Calculated properties

We ran rev-vdW-DF2 on the reaction SiH4* + F* → SiH3* + HF* on Si-terminated TaSi2(10-12) (remark: not checked against measurements) and found that its reaction energy at infinite separation of the adsorbed species is 0.91 eV.

When MoO2Br2 + HCOOH → MoO2(HCOO)Br + HBr (gas-phase protonolysis) is calculated with r2SCAN-D4//ωB97X-D3(BJ) (remark: the same calculation in ωB97M-V missed its lab check on transition metals' reaction enthalpies), the ΔHr(T = 298 K) is 27.5 kJ mol⁻¹.